Calculated properties

Task: estimate the r2SCAN+rVV10 with HSE06 band edges result for Cl on Se's site in Nb2Se9 (P-1) (site 2i at 0.23 0.43 0.09, in the growth that favours it most) (remark: further charges may be stable).
Answer: formation energy (E_F = E_g/2) 0.21 eV

Q: What does r2SCAN+rVV10 with HSE06 band edges give for lithium replacing calcium in calcium selenogallate (No. 97) (defect formation energy minimized over growth conditions) (remark: further charges may be stable)?
A: The formation energy (E_F = E_g/2) is 0.10 eV.

Q: What does r2SCAN with HSE06 band edges give for Ba on K's site in K2HfH6 (P-62m) (in equilibrium with the phases into which the crystal would decompose) (remark: further charges may be stable)?
A: The formation energy (E_F = E_g/2) is -0.45 eV.

Task: estimate the r2SCAN+rVV10 with HSE06 band edges result for tungsten replacing niobium in copper niobium vanadium telluride (Cu₆NbVTe₈) (No. 111) (defect formation energy minimized over growth conditions) (remark: further charges may be stable).
Answer: formation energy (E_F = E_g/2) 0.29 eV

Task: estimate the r2SCAN with HSE06 band edges result for arsenic replacing sulfur in LiAg₂PS₄ (No. 121) (defect formation energy minimized over growth conditions).
Answer: formation energy (E_F = E_g/2) 1.50 eV

Q: What does r2SCAN with HSE06 band edges give for a gallium-on-bismuth antisite in bismuth gallium oxide (Bi₃Ga₅O₁₂) (No. 230) (defect formation energy minimized over growth conditions) (remark: further charges may be stable)?
A: The formation energy (E_F = E_g/2) is 1.78 eV.

Q: What does r2SCAN with HSE06 band edges give for aluminum replacing boron in cristobalite-like boron phosphate (defect formation energy minimized over growth conditions)?
A: The formation energy (E_F = E_g/2) is 0.59 eV.

Task: estimate the r2SCAN with HSE06 band edges result for fluorine replacing sulfur in copper zinc indium sulfide (CuZn₃InS₅) (No. 1) (1a position (0.37, 0.2, 0.4), optimal growth conditions for forming this defect) (remark: further charges may be stable).
Answer: formation energy (E_F = E_g/2) 1.25 eV

Q: What does r2SCAN with HSE06 band edges give for a vacant nitrogen site in strontium tantalum nitride (Sr₂TaN₃) (No. 36) (8b (0.14 0.2 0.53), allowed μ_i giving the lowest defect E_form) (remark: further charges may be stable)?
A: The formation energy (E_F = E_g/2) is 0.29 eV.

Task: estimate the r2SCAN+rVV10 with HSE06 band edges result for a vacant selenium site in Mg₂Cd₂TeSe₃ (No. 5) (Wyckoff 4c, x = 0.25, y = 0.24, z = 0.26, in the chemical potential limit that most favors the defect) (remark: further charges may be stable).
Answer: formation energy (E_F = E_g/2) 1.94 eV

Task: estimate the r2SCAN+rVV10 with HSE06 band edges result for La on Zn's site in ZnTe (F-43m) (in the growth that favours it most) (remark: further charges may be stable).
Answer: formation energy (E_F = E_g/2) 2.17 eV

Task: estimate the r2SCAN+rVV10 with HSE06 band edges result for a cesium-on-mercury antisite in cesium lithium mercury sulfide (CsLiHgS₂) (No. 67) (defect formation energy minimized over growth conditions).
Answer: formation energy (E_F = E_g/2) 2.31 eV

Q: What does r2SCAN+rVV10 with HSE06 band edges give for the strontium self-interstitial in ordered SrSe₀.₂S₀.₈ (No. 12) (defect formation energy minimized over growth conditions) (remark: further charges may be stable)?
A: The formation energy (E_F = E_g/2) is 1.99 eV.

Q: What does r2SCAN with HSE06 band edges give for magnesium replacing aluminum in α-LiAlSi₂O₆ (defect formation energy minimized over growth conditions) (remark: further charges may be stable)?
A: The formation energy (E_F = E_g/2) is -0.58 eV.

Q: What does r2SCAN with HSE06 band edges give for O vacancy in CaAl2O4 (P21/m) (site 2e at 0.64 0.25 0.07, in the growth that favours it most) (remark: further charges may be stable)?
A: The formation energy (E_F = E_g/2) is 0.84 eV.

Q: What does r2SCAN with HSE06 band edges give for fluorine replacing oxygen in α-AgI₃O₈ (4c site (0.08, 0.25, 0.41), in equilibrium with the host's decomposition products)?
A: The formation energy (E_F = E_g/2) is 0.95 eV.